DFT results

| Crystal | Symmetry | Method | E_f [eV per atom] |
|---|---|---|---|
| Zn4PS2Cl | I-42m, tetragonal | DFT (r2SCAN) | -0.82 |
| Ta3InCdHgTl2O14 | C2/c, monoclinic | DFT (PBEsol) | -1.87 |